Computed values

compound	symmetry	case	theory	remark	result	experiment
YLuSe2F2	R-3m	ε_biax = +1.6% in the (0001) plane	GGA-PBEsol	-	volume 21 Å³ per atom	-
GaAlN2	P3m1	ε_biax = -1.5% in the (0001) plane	vdW-DF2	-	hole mass (harmonic mean over directions) 0.663 m_e	-
Ca2Ge	Fm-3m	-	LDA	-	formation energy -0.6 eV per atom	-
Ge2SiN4	P2_1/m	uniaxial [100] strain of -1%	GGA-PBEsol	-	computed smallest direct gap 2.849 eV	-
GeSi5	P3m1	at 2 GPa	Tersoff (force field)	-	volume 20 Å³ per atom	-
anatase HfO2	I4_1/amd	-3% biaxial strain in (001), no Poisson relaxation	PBE0@PBE	-	computed smallest direct gap 7.538 eV	unstrained HfO2 (phase not stated): smallest direct gap 5.9 eV
Li2Cr3VO8	C2/m	-	PBE+U	-	lattice constant a 10.16 Å; lattice constant b 5.992 Å; lattice constant c 5.890 Å; β of the conventional cell 124.6 °	-
GeSSe	P3m1	-	LDA	-	lowest optical phonon at the zone centre (negative if imaginary) 34.64 cm⁻¹	-
InGaAl2P4	Pm	uniaxial [010] strain of +1.5%	r²SCAN	-	mean electron effective mass 0.30 electron masses	-
Zr5CN4	C2/m	-	GGA-PBEsol	-	volume 12 Å³ per atom	-
LaYAl2O6	P4/mmm	-	GGA-PBEsol	-	bulk modulus 212 GPa	-
TaCoAl2	I-4m2	-	MACE-MPA-0 (machine-learned potential)	-	lowest optical phonon at the zone centre (negative if imaginary) 90.11 cm⁻¹	-
red lead (Pb3O4)	-	uniaxial [100] strain of -1%	PET-OMAD-S (machine-learned potential)	-	energy relative to the unstrained cell 0.096 meV/atom; uniaxial stress, positive in tension -0.235 GPa	-
CrNiSe2	P-3m1	+1.6% strain along the [1-100] axis, no transverse cell relaxation	GGA-PBEsol	-	mean distance to the nearest neighbour 2.495 Å; shortest distance from Se to its first shell of neighbours 2.485 Å; longest distance from Se to its first shell of neighbours 2.538 Å	-
CaPbSn2O6	Amm2	under 8 GPa pressure	GGA-PBE	-	lattice constant a 4.108 Å; lattice constant b 7.946 Å; lattice constant c 7.925 Å; density 7.456 g/cm³; mean distance to the nearest neighbour 2.138 Å	-
Y6ScInN8	P2/m	ε_biax = -0.5% in the (001) plane	optB88-vdW	-	volume 14 Å³ per atom	-
half-Heusler ZrCoBi	-	uniaxial [001] strain of -1.5%	GGA-PBEsol	-	static dielectric constant 29	-
TiSeTe	-	two-dimensional crystal	HSE	-	computed smallest direct gap 1.331 eV	-
NaAsTe2	P4/mbm	under 4.5 GPa pressure	GGA-PBEsol	-	change in volume -13.06 %	-
RuIr3GeSi3	R3	-	r²SCAN	-	formation energy -0.4 eV per atom	-
Zr2RhAuSn2	R3m	-	LDA	-	computed smallest direct gap 1.150 eV	-
In4Sb3N	P-43m	-	r²SCAN	-	volume 29 Å³ per atom	-
Sc2O2Se	I4/mmm	-	GGA-PBEsol	-	shear modulus (Hill average) 36.97 GPa; Young's modulus (Hill average) 99.33 GPa; elastic constant C11 240.1 GPa; elastic constant C12 63.96 GPa; elastic constant C13 42.96 GPa	-
GaAlP2	R3m	at the lattice parameters of InAlP2	PET-OMat-S (machine-learned potential)	without LO-TO splitting	highest zone-center phonon frequency 368 cm⁻¹	-
Sb2Se2Te	R-3m	at the lattice parameters of Ga2Se2Te	r2SCAN+D3(BJ)	-	mean distance to the nearest neighbour 2.771 Å; mean distance from the Sb site to its 3 nearest neighbours 2.712 Å	-
Al2AsSb	P3m1	-	PET-MAD-S 1.6+D3(BJ) (machine-learned potential)	-	volume 26 Å³ per atom	-
Hf2HgN2	P4mm	-	PW91	-	computed band gap 0.0 eV	-
KHgCl3	Pm-3m	-	GGA-PBE	-	bulk modulus 29 GPa	-
Cr3WMo2N6	Cm	-	GGA-PBEsol	-	computed band gap 0.0 eV	-
double perovskite LiLa2RuO6	-	-	GGA-PBE	-	net magnetic moment 0.3 μB per atom	-
TiTaSe2Te2	P-6m2	-	rev-vdW-DF2	-	volume 24 Å³ per atom	-
Ga2SiO5	Pnma	ε_biax = -2% in the (010) plane	GFN1-xTB (tight binding)	-	volume 12 Å³ per atom	-